DFT results

triclinic Ti-Nb-W-Cu compound Ti4NbW3Cu4 (space group P-1, #2), at a pressure of 10 GPa; PET-OMat-S (machine-learned potential); V/N: 14 Å^3/atom
orthorhombic Ru-Rh-Ni-Cu compound RuRhNiCu (space group Cmm2, #35); PET-OMat-S (machine-learned potential); V/N: 13 Å^3/atom
monoclinic CaFO (space group C2/m, #12), +3.6% equibiaxial strain in (001), other strain components zero; PBEsol (remark: doubtful: two programs disagree under PBEsol); strain energy per atom: 15.34 meV atom⁻¹
tetragonal Ti2Pd4Ni2B (titanium palladium nickel boride) (space group I4/mmm, #139); PBEsol; E_form: -0.4 eV per atom
tetragonal Sc-Pt-Ag compound Sc5PtAg4 (space group P4/mmm, #123); r2SCAN; C44: 47.62 GPa; ν_H: 0.323; v_L (polycrystal): 4.545 km/s; v_t (polycrystal): 2.322 km/s; elastic-constant Debye temperature T_D: 288.1 K
monoclinic S2Se2SnZr (space group Cm, #8); PBEsol; V/N: 25 Å^3/atom
orthorhombic Fe-Co-Ni compound FeCoNi14 (space group Amm2, #38); PBEsol; N(E) within ~0.4 eV of E_F: 1.378 states/eV per atom; near-E_F spin polarization: -61.19 %; highest spin moment of any atom: 2.680 μB
orthorhombic Nb-Co compound NbCo5 (space group Cmmm, #65), AFM, alternating (100) planes; r2SCAN; total magnetic moment per atom: 0.0 μB per atom
orthorhombic Zr-Ag-Al compound ZrAgAl (space group Imma, #74); EAM (force field); G_VRH: 34.90 GPa; Hill Young's modulus E_H: 95.46 GPa; ν_H: 0.367; v_L (polycrystal): 4.976 km/s; v_t (polycrystal): 2.278 km/s; elastic-constant Debye temperature T_D: 288.5 K
tetragonal K5PtAuO2 (potassium platinum gold oxide) (space group P4/mmm, #123); GAM (remark: doubtful: the gap is so narrow that the bands may be crossed or inverted); computed band-gap energy: 0.0 eV
trigonal Ti-W-Nb-Co compound TiW2NbCo8 (space group P3m1, #156); r2SCAN; E_form: 0.0 eV per atom
monoclinic Ti-Mo-Co compound TiMo4Co (space group C2/m, #12), lattice parameters set to TiMo4Al values; PBEsol; N(E) within ~0.2 eV of E_F: 0.960 states/eV per atom; near-E_F spin polarization: 8.94 %; highest spin moment of any atom: 1.360 μB